DFT results

Formula  Space group  Case  Method  Remark  Result
ilmenite TiSnO3  -  point defect Cl_O, at the allowed chemical potentials that minimize its formation energy  r²SCAN+rVV10 with HSE06 band edges  further charges may be stable  formation energy (charge +1, Fermi level at VBM) 0.11 eV
NiIrPt2  No. 65  -  r2SCAN  -  electric field gradient Vzz at Ir 2.61 ×10²¹ V/m²; quadrupole asymmetry parameter for iridium 0.77
TeS  No. 19  -  r²SCAN+rVV10  -  single-axis rms displacement u_rms (Te, 0 K) 0.049 Å; single-axis rms displacement u_rms (S, 0 K) 0.066 Å
PdSe2(001)/PbZrO3(001)  -  -  r²SCAN+rVV10 with HSE06 band edges  -  conduction band discontinuity ΔEc (positive if higher in PdSe2) -2.29 eV
Rh(001) in contact with Si3N4(10−10) (α-silicon nitride structure)  -  -  r²SCAN+rVV10  this method failed its lab check  interfacial cleavage energy 2.82 J/m²; work of adhesion (limited to the metal's work of cohesion) 2.82 J/m²; wetting angle θ 95 deg
tetragonal zircon BiVO4  No. 141  point defect Mo_V  DD-RSH-CAM  further charges may be stable  (0/1+) charge transition level above the VBM 2.74 eV; (0/1+) charge transition level below the CBM 1.93 eV
Zr8Rh3Ag  No. 123  -  r2SCAN  -  number of electrons outside the atoms per formula unit 0.38
ScCoGa  No. 12  -  r²SCAN+SOC  -  Sc orbital moment for magnetization along [3 0 −2] -0.004 μB; Co orbital moment for magnetization along [3 0 −2] 0.064 μB